## C6H7NSe3 (P21/m)
HSE06+D3 results
calculated smallest direct gap: 1.775 eV

## tetragonal Fe3Ni2 (I4/mmm, no. 139)
WC results
remark: doubtful: it includes the strain energy of another functional's geometry
formation energy per atom: 0.02 eV/atom

## PtNi4Al5 (P4/m)
SevenNet-l3i5 (machine-learned potential) results
incompressibility: 161 GPa

## trigonal Hg5ZnS2Te4 (P3m1, no. 156), uniaxial strain ∥ [1-100]: +2%
SOGGA results
mean atomic volume: 30.0 Å3/atom